First-principles data

When CoFeF4 (I41md) is calculated with a study of an altermagnet's splitting in HSE06 (with r2SCAN+U's k-mesh correction) (remark: from a coarse k-mesh), the mean AM spin splitting at the HSE06 level is 0.008 eV.

When LiMoF$_4$ (Cmmm) is calculated with r2SCAN meta-GGA, the volume per atom is 12 Å^3/atom.

When HgAu$_2$SnSe$_4$ (Pc) is calculated with r2SCAN+rVV10, the net spin moment is 0.0 Bohr magnetons per atom.

We ran r2SCAN meta-GGA on Na$_6$Si$_2$O$_7$ (P1) and found that its E$_{coh}$ is 4.73 eV per atom.

When LiBF$_4$ (Cc) is calculated with r2SCAN meta-GGA, the ion-clamped dielectric constant (r²SCAN) is 1.59.

We ran DFT (PBE) on Pd$_2$AuHg (Fm-3m) and found that its computed band-gap energy is 0.0 eV.

We ran DFT (PBE) on ErIr2Si (R-3m) and found that its enthalpy of formation is -1.0 eV per atom.

We ran r2SCAN meta-GGA on La$_3$BC$_3$ (P4/mmm) and found that its enthalpy of formation is -0.3 eV per atom.

When Cs$_2$RbHgF$_6$ (Fm-3m) is calculated with r2SCAN meta-GGA, the enthalpy of formation is -2.3 eV per atom.

When Ca$_2$FeZrO$_6$ (P2$_1$/c) is calculated with r2SCAN+U (remark: the magnetic order is undecided), the maximum local magnetic moment is 3.47 μ_B, the magnetization is 0.39 T, the modulus of the electron spin polarization P(E$_F$) is 100 % and the FM stabilisation energy against the most favourable competing order is 3.9 meV per magnetic atom.

When Na$_2$CdSiO$_4$ (Pmn2$_1$) is calculated with r2SCAN meta-GGA, the net spin moment is 0.0 Bohr magnetons per atom.

We ran r2SCAN meta-GGA on Cs2KRuF6 (Fm-3m) and found that its volume per atom is 19 Å^3/atom.